Q: What does r2SCAN+rVV10 give for the etch step (*O)2SiF2 + HF(g) + H2O(g) → (*O)SiF3 + *OH + H2O(g) (HF breaking the Si-O back bond, with H2O as the proton's relay; once the site has reacted with 2 HF) on siloxane-terminated α-quartz SiO2(0001), bare (A_cell = 1.44 nm²) (remark: not checked against measurements)?
A: The co-adsorption energy of the two reactant molecules (negative if bound) is -0.94 eV, the reaction energy ΔE_r (free reactants → free products) is -0.41 eV, the E(separated products) − E(separated reactants) at the best site found is -0.61 eV and the reaction energy from separated reactants to adsorbed products is -1.05 eV.

Task: estimate the rev-vdW-DF2//r2SCAN+rVV10 result for the etch step (*N)3Si(NH2) + HF(g) + NH3(g) → (*N)3SiF + NH3(g) + NH3(g) (HF replacing NH2, with NH3 as the proton's relay) on (10-10) surface of β-Si3N4 terminated by NH2 (4.5 nm⁻²) and NH (4.5 nm⁻²) (A_cell = 1.32 nm²) (remark: not checked against measurements; a proton is already shared or passed in the adsorbed state).
Answer: co-adsorption energy of the two reactant molecules (negative if bound) -1.42 eV

Task: estimate the HSE06-D3(BJ)//r2SCAN+rVV10 result for the etch step (*Ge)2Ge(OH)2 + H2O(g) + H2O(g) → (*Ge)Ge(OH)3 + *GeH + H2O(g) (H2O breaking the Ge-Ge back bond, with a second H2O as the proton's relay; once the site has reacted with 1 H2O) on Ge(111):H (1 H per top Ge) (A_cell = 1.25 nm²) (remark: not checked against measurements).
Answer: co-adsorption energy of the two reactant molecules (negative if bound) -0.96 eV, reaction energy ΔE_r (free reactants → free products) 0.39 eV, E(separated products) − E(separated reactants) at the best site found 0.31 eV, reaction energy from separated reactants to adsorbed products 0.00 eV and E_des of the gaseous product 0.39 eV

Q: What does ωB97M-V//r2SCAN+rVV10 give for the etch step (*Si)2(*SiH)Si(OH) + HF(g) + H2O(g) → (*Si)2SiF(OH) + *SiH2 + H2O(g) (HF breaking the Si-Si dimer bond, with H2O as the proton's relay) on Si(100)-(2×1), with one OH and one H on each dimer, and every OH on the same side of the row (1.18 nm² cell) (remark: not checked against measurements; the surface is metastable, as it has a lower form)?
A: The co-adsorption energy of both molecules before reaction (negative if bound) is -1.37 eV.